First-principles data

Ti2CdAu [Pmm2], 3 + 3 superlattice
functional: rMS-RPBEl
density of states N(E) averaged over approximately E_F ± 0.4 eV: 0.709 states/eV per atom

Co2TeSeS2 [P21], 2 + 2 superlattice
functional: BEEF-vdW
remark: doubtful: the cells may be in different spin or electronic states, so their differences needn't come from the stated change
density of states N(E) averaged over approximately E_F ± 0.4 eV: 0.774 states/eV per atom

CuNi [P-3m1], 2 + 2 superlattice
functional: EAM (force field)
volume per atom: 11.5 Å³ per atom

TaNbS4 [R3m], 1 + 1 superlattice
functional: LDA
B_0: 59 GPa

Ta4VWMn2 [P4/mmm], 1 + 1 superlattice
functional: PBEsol
density of states N(E) averaged over approximately E_F ± 0.4 eV: 0.712 states/eV per atom

ReTe2 [P63/mmc]
functional: r2SCAN
density of states N(E) averaged over approximately E_F ± 0.4 eV: 0.668 states/eV per atom

Ru2Al3 [I4/mmm]
functional: HSE03
computed band-gap energy: 0.00 eV

AgCu [Cmmm]
functional: PBEsol
density of states N(E) averaged over approximately E_F ± 0.4 eV: 0.285 states/eV per atom

Sn4SSeTe2 [R-3m]
functional: HSE06
computed band-gap energy: 0.00 eV

Nb2V2Pt [P2/m], 1 + 1 superlattice
functional: r2SCAN
density of states N(E) averaged over approximately E_F ± 0.4 eV: 1.087 states/eV per atom

TaNbCo4 [Pmma], 2 + 2 superlattice
functional: PBEsol
volume per atom: 12.2 Å³ per atom

OsCoSn4 [I422]
functional: PBEsol
lattice parameter along the a axis: 6.381 angstrom
lattice constant c: 5.494 angstrom
volumetric mass density: 10.75 g/cm3
mean nearest-neighbor separation: 2.755 angstrom
mean nearest-neighbour (NN) distance of cobalt for a coordination number of 10: 2.756 angstrom